Al6Re (Cmcm, No. 63), 0.2 at.% excess Al / RPBE + transition-state theory with r2SCAN vibrations (remark: the same calculation in r2SCAN missed its lab check on diffusion in compounds; a lower path may exist; may not be converged with the cell's size) / Arrhenius activation energy at 300 °C of the net-transport (not tracer) diffusivity of Re (along a): 4.01 eV / log10 of the net-transport (not tracer) diffusivity of Re in cm²/s at 100 °C (along a): -56.4 / log10 of the net-transport (not tracer) diffusivity of Re in cm²/s at 300 °C (along a): -37.5 / log10 of the net-transport (not tracer) diffusivity of Re in cm²/s at 400 °C (along a): -32.3